Compound & Symmetry & Theory & Result \\
\hline
TaPd6Sn & P4/mmm, No. 123 & r2SCAN meta-GGA & imaginary part of the interband dielectric function at 3 eV 18; imaginary part of the interband dielectric function at 5 eV 7.1 \\
erbium disilicide (ErSi2) & I41/amd, No. 141 & r2SCAN meta-GGA & zz component of the Si electric-field-gradient tensor in its principal axis system -2.30 ×10²¹ V/m²; EFG asymmetry parameter η at the Si site 0.93 \\
Sc5Zr4Zn & P4/mmm, No. 123 & r2SCAN meta-GGA & zz component of the Zn electric-field-gradient tensor in its principal axis system -2.25 ×10²¹ V/m²; EFG asymmetry parameter η at the Zn site 0.00; absolute value of the nuclear quadrupole coupling constant of zinc 6.63 MHz; maximum zinc nuclear quadrupole resonance (NQR) frequency 1.99 MHz \\
V2Ru3Ir3 & Pm, No. 6 & r2SCAN meta-GGA & plasma frequency ω_p 4.14 eV; rms Fermi velocity ⟨v_F²⟩^(1/2) 3.25 ×10⁵ m/s; ρ_0 × λ 10.7 ×10⁻¹⁶ Ω m²; ħω_p,min 3.77 eV; maximum plasma frequency 4.71 eV; ρ_0λ along the best axis 8.50 ×10⁻¹⁶ Ω m² \\